Calculated properties

Within PBEsol, ordered Cd0.4Hg0.6Se (space group #160) is found to have a lowest optical phonon at the zone centre (negative if imaginary) of 17.83 cm⁻¹, a mean lattice thermal conductivity at 300 K of 1.391 W/(m K), a lattice thermal conductivity across the c axis at 300 K of 1.575 W/(m K) and a mean lattice thermal conductivity at 300 K with a single isotope of each element of 1.400 W/(m K).
Ag3Cu (space group #139) was studied in EAM (force field), where its shear modulus (Hill average) equals 35.79 GPa, its Young's modulus (Hill average) equals 97.49 GPa, its elastic constant C11 equals 142.0 GPa, its elastic constant C12 equals 108.5 GPa, its elastic constant C13 equals 103.6 GPa and its elastic constant C33 equals 144.2 GPa.